First-principles data

r²SCAN run on Ir2CuB [Cmcm] finished: formation energy from the elements = -0.14 eV/atom
r²SCAN run on ScTiNiSi2 [C2/m] finished: formation energy from the elements = -0.82 eV/atom
r²SCAN run on Ca3MgGa8O16 [Pm] finished: formation energy from the elements = -2.40 eV/atom
r²SCAN run on Ca₂CoSi [P4/nmm] finished: formation energy from the elements = -0.35 eV/atom
r²SCAN run on Hf₂N₃Y [P3̄m1] finished: formation energy from the elements = -1.94 eV/atom
r²SCAN run on As₄Cd₂In₅LiTe₄ [P4̄2₁m] finished: formation energy from the elements = -0.51 eV/atom
r2SCAN+U run on F₄₈TlV₁₅ [P1̄] finished: formation energy from the elements = -3.11 eV/atom
r²SCAN run on Nb₃S₂₁V₈ [P3̄] finished: formation energy from the elements = -1.10 eV/atom